When the Y-Sc-Ag-Cu compound YScAgCu (P4mm, no. 99) is calculated with DFT (PBEsol), the density of states within about 0.2 eV of the Fermi level is 0.720 states/eV per atom and the mean Fermi velocity is 3.807 10⁵ m/s.
We ran HSE06 hybrid DFT on SnHfS3 (Pnma) and found that its calculated band gap is 1.83 eV.
When a neutral vacancy on the selenium sublattice (site 3 of 3) in HfPt4S4Se6 (C2/m, no. 12) (30 atoms per supercell) is calculated with HSE06+D3(BJ), the calculated widest gap near the Fermi level is 0.347 eV and the calculated gap between filled and empty levels is 0.347 eV.
When the (11-20) surface of MgZn4S4Te (R3m, no. 160) (7.9 Å thick film) is calculated with r2SCAN meta-GGA, the ionization potential is 5.75 eV.
When the (1 0 0) surface of barium magnesium sulfide BaMgS2 (Pnma, no. 62) (7.1 Å thick film) is calculated with r²SCAN+SOC (remark: doubtful: it includes the strain energy of another functional's geometry), the surface energy is 0.62 J/m².
When substitutional antimony on the tin site in Ta-V-Sn compound Ta5VSn2 (P-4m2, no. 115) (1 in every 8 substituted) is calculated with SevenNet-l3i5 (machine-learned potential), the substitution energy is -0.48 eV.
We ran PET-MAD-S 1.6 (machine-learned potential) on the hafnium zirconium titanium nitride Hf4ZrTiN2 (C2/m, no. 12) and found that its volume is 16.8 Å³ per atom.
We ran DFT (PBEsol) on the (1 0 0) surface of indium aluminum selenide InAlSe2 (P-1, no. 2) (9.9 Å thick film) and found that its mean distance to the nearest neighbour is 2.505 Å, its distance between the film's outermost nuclei is 8.521 Å and its shortest distance between two atoms is 2.264 Å.
When the (10-10) surface of Mn-Sn compound MnSn (P6/mmm, no. 191) (7.7 Å thick film) is calculated with PET-OMat-S (machine-learned potential), the surface energy is 1.03 J/m².
When a (100) film of FeIrB (about 8 Å thick (on the ordered crystal's own axes), with Ru for the outermost Fe) is calculated with DFT (PBEsol), the work function is 5.05 eV.
We ran DFT-LDA on the platinum telluride Pt3Te2 (R32, no. 155) (remark: doubtful: it includes the strain energy of another functional's geometry) and found that its energy of formation is -0.14 eV per atom.
When an isolated sheet of silver lead iodide AgPbI3 (Cmc2_1, no. 36) (2-layer slab) is calculated with HSE06+D3(BJ), the calculated band gap is 3.17 eV.
When a neutral Ir vacancy (site 1 of 3) in La2Ir5B4 (Fmmm) (33-atom cell, from the pure elements) is calculated with PET-OMAD-S (machine-learned potential), the defect formation energy is 2.92 eV.
We ran optPBE-vdW on the Ru-Co-Ni-Rh compound Ru2Co2NiRh (Pmm2, no. 25) and found that its density of states within about 0.4 eV of the Fermi level is 1.350 states/eV per atom, its spin polarisation near the Fermi level is -18.62 % and its largest spin moment on one atom is 1.491 μB.
When the (0 0 1) surface of SrGeF6 (Fm-3m, no. 225) (12.6 Å thick film) is calculated with HSE06 hybrid DFT, the calculated band gap is 8.17 eV.
When Au2Cu (I4/mmm) is calculated with PBEsol+D3(BJ)-ATM, the density of states within about 0.4 eV of the Fermi level is 0.277 states/eV per atom.
We ran MACE-MPA-0 (machine-learned potential) on the (11-20) surface of AlB2-type HfB2 (P6/mmm, no. 191) (7.8 Å thick film) and found that its surface energy is 3.01 J/m².
We ran HSE06 hybrid DFT on the Fe-Co-Pt-Ni compound Fe6Co2PtNi (P4mm, no. 99) and found that its density of states within about 0.4 eV of the Fermi level is 0.292 states/eV per atom, its spin polarisation near the Fermi level is -30.36 % and its largest spin moment on one atom is 3.467 μB.
We ran DFT (PBEsol) on the (1 1 0) surface of Ru-Rh-Pt compound Ru2RhPt (P4mm, no. 99) (5.7 Å thick film) and found that its surface energy is 3.00 J/m².
When substitutional germanium on the indium site (site 4 of 6) in gold silver indium antimonide Au5Ag2In6Sb2 (P1, no. 1) (1 in every 12 substituted) is calculated with v2-sregTM, the density of states within about 0.4 eV of the Fermi level is 0.329 states/eV per atom.
When substitutional selenium on the tellurium site in yttrium indium telluride Y10In3Te3 (P-62m, no. 189) (1 in every 6 substituted) is calculated with r2SCAN meta-GGA, the density of states within about 0.4 eV of the Fermi level is 0.689 states/eV per atom.
When a neutral barium-on-silver antisite (site 2 of 3) in Ba-Ag-Sn-Bi compound Ba2Ag4Sn3Bi (P-4m2, no. 115) (30-atom host supercell, chemical potentials taken from the elemental phases) is calculated with r²SCAN+SOC (remark: doubtful: it includes the strain energy of another functional's geometry), the defect formation energy is 0.90 eV.
When a neutral vacancy on the tantalum sublattice in Ta-Mn-Co compound TaMnCo2 (Fm-3m, no. 225) (32-atom host supercell, chemical potentials taken from the elemental phases) is calculated with r2SCAN meta-GGA, the defect formation energy is 4.34 eV.
We ran TASK on the Fe-Pt compound FePt4 (I4/m, no. 87) and found that its net moment is 0.98 μB per atom.